First-principles data

GGA-PBEsol predicts that Ag2Ga2GeO6 (C2/m) (at 6 GPa) (remark: without LO-TO splitting) has a highest zone-center phonon of 671 cm-1.

r2SCAN+D3(BJ) gives Ba2SiF8 (C2/m) (remark: without LO-TO splitting) a highest zone-center phonon of 792 cm-1.

r²SCAN gives Zn4InGaO7 (P6_3/mmc) (under biaxial strain of +2.4% in the (0001) plane) (remark: without LO-TO splitting) a highest zone-center phonon of 629 cm-1.

GGA-PBEsol gives TaNi6Sn (P4/mmm) (under biaxial strain of -1% in the (110) plane) (remark: without LO-TO splitting) a highest zone-center phonon of 271 cm-1.

HSE predicts that Sc2TiZnC (P4/mmm) (remark: without LO-TO splitting) has a highest zone-center phonon of 562 cm-1.

GGA-PBEsol predicts that Zn4SSe2Te (Pmm2) ([100]–[010] shear strain: +1.2%) (remark: without LO-TO splitting) has a highest zone-center phonon of 286 cm-1.

PET-OMat-S (machine-learned potential) predicts that AgHg2GaS4 (I-42m) (under biaxial strain of +2% in the (001) plane) (remark: without LO-TO splitting) has a highest zone-center phonon of 307 cm-1.

r²SCAN gives Zn2Sn2S3Se (Cm) (remark: doubtful: it relaxed to a cell whose proportions differ from the given one's by over 8%; without LO-TO splitting) a highest zone-center phonon of 366 cm-1.

HSE gives Fr2TlGaCl6 (Fm-3m) (in the Fr2TlInCl6 lattice) (remark: without LO-TO splitting) a highest zone-center phonon of 269 cm-1.

PET-OMat-S (machine-learned potential) gives Mg2Sc2Ir4B (I4/mmm) (remark: without LO-TO splitting) a highest zone-center phonon of 678 cm-1.

GGA-PBEsol gives Pt2Ge2TeS (P2_1) (at 20 GPa) (remark: without LO-TO splitting) a highest zone-center phonon of 357 cm-1.

SevenNet-l3i5 (machine-learned potential) gives BaCaBO3F (P-6) (remark: without LO-TO splitting) a highest zone-center phonon of 1194 cm-1.

r²SCAN gives fluorite-type PtSn2 (under biaxial strain of +1% in the (111) plane) (remark: without LO-TO splitting) a highest zone-center phonon of 143 cm-1.

GGA-PBEsol predicts that MoSi2-type Cr2Al (uniaxial strain ∥ [100]: +2%, transverse dimensions constant) (remark: without LO-TO splitting) has a highest zone-center phonon of 387 cm-1.

PET-OMat-S (machine-learned potential) gives Ga3PAsSb (Imm2) (remark: without LO-TO splitting) a highest zone-center phonon of 315 cm-1.

r²SCAN gives TaRh2Cu (Pmmm) (remark: without LO-TO splitting) a highest zone-center phonon of 234 cm-1.